Calculated properties

crystal & space group & system & functional & remark & result & measured \\
\hline
Th2PtAu3 & P-6m2, no. 187 & in the Th2CoAu3 lattice & PBEsol & - & density of states within about 0.2 eV of the Fermi level 0.717 states/eV per atom & - \\
As2Te2Se & R3m, no. 160 & - & SevenNet-l3i5+D3(BJ) (machine-learned potential) & - & formation energy -0.1 eV per atom & - \\
ZrVTa2Ti2C6 & P3m1 & -3% biaxial strain in the (0001) plane & PBEsol & - & calculated band gap 0.0 eV & - \\
Sb2Se2Te & - & free-standing 2D crystal, uniaxially strained in-plane by +2.25%, normal to a shortest lattice vector & r2SCAN & - & ionization potential 5.7 eV & - \\
Mn4N & Pm-3m, no. 221 & - & PBEsol & doubtful & density of states within about 0.2 eV of the Fermi level 0.967 states/eV per atom; spin polarisation near the Fermi level 59.81 %; shear modulus (Hill average) 168.9 GPa; Young's modulus (Hill average) 414.9 GPa; elastic constant C11 556.0 GPa; elastic constant C12 104.0 GPa & - \\
PbSrHf2O6 & P4/mmm & on the lattice of BaSrHf2O6 & revPBE & - & calculated band gap 3.2 eV & - \\
Ag3SBr & R3, no. 146 & - & LDA & - & volume 21 Å³ per atom & - \\
Ni2AgSn & Fm-3m, no. 225 & (111) plane strained biaxially by +0.8% & r2SCAN & - & density of states at the Fermi level 0.536 states/eV per atom; mean Fermi velocity 6.579 10⁵ m/s; energy relative to the unstrained cell 1.558 meV/atom; mean in-plane stress, positive in tension 2.123 GPa & - \\
AgInSn & Imm2, no. 44 & - & PBEsol & - & calculated band gap 0.0 eV & - \\
CoPtCu & P3m1, no. 156 & (0001) plane strained biaxially by +1.6%, remaining dimensions unchanged & PBEsol & - & density of states within about 0.2 eV of the Fermi level 0.974 states/eV per atom; mean Fermi velocity 3.506 10⁵ m/s; spin polarisation near the Fermi level -62.89 %; largest spin moment on one atom 1.800 μB; energy relative to the unstrained cell 9.429 meV/atom; mean in-plane stress, positive in tension 7.797 GPa & - \\
AlNbO4 & Cmmm, no. 65 & +3% uniaxial deformation along [001] & LDA & - & lattice constant a 6.316 Å; lattice constant b 6.350 Å; lattice constant c 3.050 Å; density 4.992 g/cm³; mean distance to the nearest neighbour 1.921 Å; shortest distance from Nb to its first shell of neighbours 1.946 Å & - \\
Na2TeO3 & Pma2, no. 28 & uniaxial [100] strain of +1.5%, laterally clamped & HSE06@PBE & - & calculated smallest direct gap 4.435 eV & - \\
zinc-blende InAs & - & +2% uniaxial deformation along [001] & HSE03 & - & calculated smallest direct gap 0.210 eV & unstrained InAs (zincblende, F-43m): band gap 0.35 eV (300 K) \\
Ta2Mo2GeSi7 & P4mm & - & PET-MAD-S 1.6 (machine-learned potential) & - & lowest optical phonon at the zone centre (negative if imaginary) 86.07 cm⁻¹ & - \\
ordered Ga1.5Al0.5O3 & Cm, no. 8 & -0.75% uniaxial deformation along [001] & PBE & - & volume 11 Å³ per atom & - \\
Cu6TaNbTe8 & P-42m, no. 111 & (110) plane strained biaxially by -0.8% & PBEsol & - & calculated smallest direct gap 1.216 eV & - \\